First-principles data

Formula  Space group  Case  Functional  Remark  Result
Pt4Zn3Al  C2/m  In substituting for Zn (next to 4 Al and 8 Pt), 1 in 12  LDA  doubtful  density of electronic states g(E) within roughly 0.4 eV on either side of the Fermi level 0.190 states/eV per atom
PdAl  P213  substitutional Zn impurity at the Pd site (ZnPd), 1 out of 16  HSE06  -  density of electronic states g(E) within roughly 0.4 eV on either side of the Fermi level 0.129 states/eV per atom
Ta2WMo  Fm-3m  neutral W vacancy (VW), 32-atom host supercell  optB86b-vdW  -  density of electronic states g(E) within roughly 0.4 eV on either side of the Fermi level 0.790 states/eV per atom
Hf3ZrPd4Ge4  Cm  -  r2SCAN  -  density of electronic states g(E) within roughly 0.4 eV on either side of the Fermi level 0.240 states/eV per atom; alloy formation enthalpy from the P63mc parent compounds ZrPdGe and HfPdGe -0.496 meV/atom